At the rev-vdW-DF2 level, the band of the bend of OH bonded to two Al (the 3rd highest in wavenumber of 3 such; one mode per cell) at the reacting site before the step O-H* + HfCl4 → O-HfCl3* + HCl on hydroxylated α-Al2O3(0001) with a bridging OH density of 15.3 nm⁻² (lateral cell size 1.4 nm²) (remark: not checked against measurements; less sure, as it couples to atoms that were held) shows an IR intensity per cell with the field normal to the surface of 2.9 km/mol.
At the rev-vdW-DF2 level, the band of the symmetric N-H stretch of NH2 bonded to Si (2 modes per cell) at the reacting site after the step N-H* + Hf(NMe2)4 → N-Hf(NMe2)3* + HNMe2 on β-Si3N4(0001) surface terminated with 6.0 NH2 and 6.0 NH per nm² (lateral cell size 1.5 nm²) (remark: not checked against measurements; the product may have lower forms) shows an IR intensity per cell with the field normal to the surface of 9.0 km/mol.
At the rev-vdW-DF2 level, the band of the Ge-B stretch of BH2 bonded to Ge and Si (mixed with the bend of SiH bonded to B and two Si; one mode per cell) at the reacting site after the step BH3(g) → BH2* + H* (at the two atoms of one dimer (bare Si and bare Ge)) on (001) face of silicon (2×1 structure, rest of the surface covered with H) (lateral cell size 2.4 nm²) (remark: not checked against measurements; the product may have lower forms) shows an IR intensity per cell with the field normal to the surface of 0.7 km/mol.
At the rev-vdW-DF2 level, the band of the skeletal bend at Hf bonded to three N and two O (mixed with the skeletal bend at N bonded to two C and Hf; torsion of CH3 bonded to N; one mode per cell) at the reacting site after the step O-H* + Hf(NEtMe)4 → O-Hf(NEtMe)3* + HNEtMe on α-cristobalite SiO2(101) with 4.9 single silanols per nm² (1.6 nm² cell) (remark: not checked against measurements; the product may have lower forms; less sure, as it couples to atoms that were held) shows an IR intensity per cell with the field normal to the surface of 4.4 km/mol.